DFT results

Q: What does a learned potential, on slabs that it relaxed and DFT didn't give for Ta27Se8S4 (space group C2/m)?
A: The ⟨γ⟩_Wulff (MLIP-relaxed slabs, not DFT-relaxed) is 1.04 J/m2, the surface area share of the dominant form in the equilibrium morphology (slabs relaxed by ML potential, not DFT) is 55 %, the Wulff shape flatness (MLIP-relaxed slabs, no DFT relaxation) is 3.11, the elongation of the Wulff construction from slabs optimized with a machine learning interatomic potential but not with DFT is 1.16 and the ECS sphericity from MLFF-relaxed slabs without DFT relaxation is 0.73.